First-principles data

Aluminum replacing magnesium in ordered MgTe$_{0.5}$Se$_{0.5}$ (space group I$\bar{4}$2d) was studied in r2SCAN+rVV10 with HSE06 band edges (remark: further charges may be stable), where its unpaired electrons (charge +1) equals 0.00 and its unpaired electrons (charge 0) equals 1.
Within r2SCAN with HSE06 band edges, lithium replacing beryllium in Ag$_2$BeSnS$_4$ (space group I$\bar{4}$) is found to have a unpaired electrons (charge +1) of 0.00, a unpaired electrons (charge 0) of 1 and a unpaired electrons (charge -1) of 0.00.
A magnesium vacancy in ordered MgSiAs$_{0.5}$P$_{1.5}$ (space group C2) was studied in r2SCAN with HSE06 band edges, where its unpaired electrons (charge -1) equals 1 and its unpaired electrons (charge -2) equals 0.00.
Within r2SCAN with HSE06 band edges, magnesium replacing lithium in Li$_2$ZnSnSe$_4$ (space group Pc) (Wyckoff site 2a, x = 0.25, y = 0.34, z = 0.76) is found to have a unpaired electrons (charge +1) of 0.00, a unpaired electrons (charge 0) of 1 and a unpaired electrons (charge -1) of 0.00.
Within r2SCAN with HSE06 band edges, chlorine replacing oxygen in BaNb$_2$O$_4$ (space group Pbcm) (4d position, fractional coordinates 0.48, 0.65, 0.25) is found to have a unpaired electrons (charge +1) of 0.00, a unpaired electrons (charge 0) of 1 and a unpaired electrons (charge -1) of 0.00.
Aluminum replacing zirconium in Ba$_2$PtZrO$_6$ (space group Fm$\bar{3}$m) was studied in r2SCAN with HSE06 band edges (remark: further charges may be stable), where its unpaired electrons (charge 0) equals 1 and its unpaired electrons (charge -1) equals 0.00.
Nitrogen replacing oxygen in ordered Hf$_{0.875}$Ti$_{0.125}$O$_2$ (space group P1) (Wyckoff site 1a, x = 0.88, y = 0.13, z = 0.76) was studied in r2SCAN with HSE06 band edges (remark: further charges may be stable), where its unpaired electrons (charge +3) equals 0.00, its unpaired electrons (charge +2) equals 1 and its unpaired electrons (charge -1) equals 0.00.
Within r2SCAN with HSE06 band edges, Ca vacancy in Ba2CaC6O6N6 (space group R-3) (remark: further charges may be stable) is found to have a unpaired electrons (charge -1) of 1 and a unpaired electrons (charge -2) of 0.00.
A fluorine vacancy in Nb$_2$OF$_8$ (space group P2/c) (on the 4g position, fractional coordinates 0.46, 0.1, 0.08) was studied in r2SCAN+rVV10 with HSE06 band edges, where its unpaired electrons (charge +1) equals 0.00 and its unpaired electrons (charge 0) equals 1.
Within r2SCAN with HSE06 band edges, an oxygen vacancy in lanthanum rhodate (LaRhO$_3$) (space group Pnma) (Wyckoff position 8d at (0.2, 0.55, 0.7)) (remark: further charges may be stable) is found to have a unpaired electrons (charge 0) of 0.00 and a unpaired electrons (charge -1) of 1.
Se on As's site in InAsSe3 (space group C2/m) was studied in r2SCAN+rVV10 with HSE06 band edges (remark: further charges may be stable), where its unpaired electrons (charge 0) equals 1 and its unpaired electrons (charge -1) equals 0.00.
Fluorine replacing oxygen in gahnite (zinc aluminate) was studied in r2SCAN with HSE06 band edges (remark: further charges may be stable), where its unpaired electrons (charge +1) equals 0.00 and its unpaired electrons (charge 0) equals 1.